Calculated properties

formula; space group; functional; result
GdCuO2; R-3m; HSE; "highest zone-centre vibrational wavenumber from HSE06, excluding the LO shift 665 cm^-1; HSE06 differential Raman cross section per unit volume of the most intense peak above 50 cm⁻¹ 93.5 10⁻⁹ per cm and steradian; HSE06-calculated total Raman efficiency S_tot for shifts above 50 cm⁻¹ without LO lines 101.0 10⁻⁹ per cm and steradian; area of the most intense Raman band as a percentage of the total spectral area (HSE06) 93 %; frequency of the highest-intensity Raman-active mode at the HSE06 level 356 cm^-1"
Ni15Ti4O24; P-3m1; HSE; "highest zone-centre vibrational wavenumber from HSE06, excluding the LO shift 808 cm^-1; integrated molar absorption coefficient of the strongest IR line at the HSE06 level 7853 km/mol per formula unit; ΣI_IR/V (all modes, HSE06) 73.43 km/mol per Å³; HSE06 intensity of the strongest IR band as a share of the total IR intensity 25 %; position of the strongest IR peak (HSE06) 621 cm^-1"
FeSeO4; Cmcm; HSE; "highest zone-centre vibrational wavenumber from HSE06, excluding the LO shift 953 cm^-1; HSE06 differential Raman cross section per unit volume of the most intense peak above 50 cm⁻¹ 454.8 10⁻⁹ per cm and steradian; HSE06-calculated total Raman efficiency S_tot for shifts above 50 cm⁻¹ without LO lines 1194.9 10⁻⁹ per cm and steradian; area of the most intense Raman band as a percentage of the total spectral area (HSE06) 38 %"
BiSc3S6; P2_1/m; HSE; "highest zone-centre vibrational wavenumber from HSE06, excluding the LO shift 359 cm^-1; integrated molar absorption coefficient of the strongest IR line at the HSE06 level 1217 km/mol per formula unit; ΣI_IR/V (all modes, HSE06) 41.23 km/mol per Å³; HSE06 intensity of the strongest IR band as a share of the total IR intensity 14 %; position of the strongest IR peak (HSE06) 169 cm^-1"